Sc4BiSb2 (I-42d), Ge substituting for Sb, 1 in 8 by PBEsol -> substitution energy E$_{sub}$ 0.25 eV
Ta13Mo3 (Amm2), neutral Ta vacancy (site 5 of 7), 32-atom cell, Ta-rich by PET-OMAD-S (machine-learned potential) -> formation energy 3.54 eV
NaRuBi2O6 (P21/c), (001) surface, 16.0 Å film by HISS (remark: not the ground state) -> magnetic moment 0.30 μB per atom
InSiTe$_{3}$ (P$\bar{3}$1m, #162), In-site Fe ($\mathrm{Fe_{In}}$), 1 out of 6 by LDA (remark: doubtful: the moment doesn't fit the electron count, so bands are partly filled on this k-mesh) -> M$_{tot}$ per cell 3.642 μB, largest on-site spin moment 2.964 μB